DD-r2SCAN run on monoclinic HfO₂ [P2₁/c], interstitial Ir, total spin moment of 2 μB in the +5 charge state and 1 μB in the +4 charge state (remark: an unsure charge correction; such values missed their lab check) finished: full width at half maximum of the emission band at 0 K for electron capture at charge +5 = 0.50 eV